With CCSD(T)//PBE0-D3(BJ), we obtain for the gas-phase reaction N2H4 → NH2NH + H (remark: not checked against measurements) a molar reaction enthalpy at 298 K of 343.7 kJ mol⁻¹.
Calculations on the gas-phase reaction Al(N(CH3)2)2(iPr-amd) → Al(CH3CH(CH2)NC(CH3)NCH(CH3)CH3)(N(CH3)2) + HN(CH3)2 (iPr-amd: N,N'-diisopropylacetamidinate) with rev-vdW-DF2//PBE0-D3(BJ) (remark: not checked against measurements) yield a molar reaction enthalpy at 298 K of 201.3 kJ mol⁻¹.
With r2SCAN-D4//PBE0-D3(BJ), we obtain for the gas-phase reaction WO2F → WOF + O (remark: not checked against measurements) a molar reaction enthalpy at 298 K of 704.0 kJ mol⁻¹.
With ωB97M-V//PBE0-D3(BJ), we obtain for the gas-phase reaction SiMe3(NHSiMe3) + HF → SiMe2F(NHSiMe3) + CH4 an enthalpy change of the reaction at 298 K of -161.5 kJ mol⁻¹, a reaction Gibbs energy, ΔrG, at T = 298 K and p = 1 bar of -162 kJ mol⁻¹, a reaction Gibbs energy, ΔrG, at T = 500 K and p = 1 bar of -162 kJ mol⁻¹ and a reaction Gibbs energy, ΔrG, at T = 700 K and p = 1 bar of -160 kJ mol⁻¹.
Calculations on the gas-phase reaction Rh(EtCp)(cod) → Rh(CH3)(cod) + cyclo[C(CH2)CHCHCHCH] (cod: 1,5-cyclooctadiene) with r2SCAN-D4//PBE0-D3(BJ) (remark: not checked against measurements) yield a molar reaction enthalpy at 298 K of 305.3 kJ mol⁻¹.
With ωB97M-V//PBE0-D3(BJ), we obtain for the gas-phase reaction In(OiPr) → In(OH) + propene (remark: not checked against measurements) an enthalpy change of the reaction at 298 K of 56.1 kJ mol⁻¹, a reaction Gibbs energy, ΔrG, at T = 298 K and p = 1 bar of 8 kJ mol⁻¹, a reaction Gibbs energy, ΔrG, at T = 500 K and p = 1 bar of -26 kJ mol⁻¹ and a reaction Gibbs energy, ΔrG, at T = 700 K and p = 1 bar of -61 kJ mol⁻¹.
With ωB97M-V//ωB97X-D3(BJ), we obtain for the homogeneous gas reaction MoO₂Br₂ + SiH₃ → MoO₂Br + SiH₃Br (abstraction route) (remark: this method missed its lab check on transition metals' reaction enthalpies) a ΔH of reaction at 298 K of -55.2 kJ mol⁻¹, a reaction Gibbs energy ΔrG at 100 °C and 1 bar of -62.5 kJ mol⁻¹, a reaction Gibbs energy ΔrG at 200 °C and 1 bar of -64.3 kJ mol⁻¹, a reaction Gibbs energy ΔrG at 300 °C and 1 bar of -66.1 kJ mol⁻¹ and a reaction Gibbs energy ΔrG at 400 °C and 1 bar of -67.9 kJ mol⁻¹.
With ωB97M-V//ωB97X-D3(BJ), we obtain for the gas-phase reaction Ti(N(CH3)2)4 + Si(NH2)4 → Ti(NHSi(NH2)3)(N(CH3)2)3 + HN(CH3)2 (second reactant: a molecular model of an amino group; surface modeled: silicon nitride) (remark: not checked against measurements; the new group bends back onto the metal, which a surface may not allow) a ΔH of reaction at 298 K of -9.6 kJ mol⁻¹, a reaction Gibbs energy ΔrG at 100 °C and 1 bar of -8.2 kJ mol⁻¹, a reaction Gibbs energy ΔrG at 200 °C and 1 bar of -7.6 kJ mol⁻¹, a reaction Gibbs energy ΔrG at 300 °C and 1 bar of -6.9 kJ mol⁻¹ and a reaction Gibbs energy ΔrG at 400 °C and 1 bar of -6.1 kJ mol⁻¹.